DFT results

Ba2NdAlO5 (P21); r2SCAN meta-GGA; root mean square displacement (RMSD) of Ba along the crystallographic a axis at 298 K: 0.100 Å; rms vibrational amplitude of Ba in the b direction at 298 K: 0.121 Å; 298 K rms displacement ⟨u_c²⟩^(1/2) of barium atoms: 0.091 Å; root mean square displacement (RMSD) of Nd along the crystallographic a axis at 298 K: 0.075 Å; rms vibrational amplitude of Nd in the b direction at 298 K: 0.075 Å; 298 K rms displacement ⟨u_c²⟩^(1/2) of neodymium atoms: 0.076 Å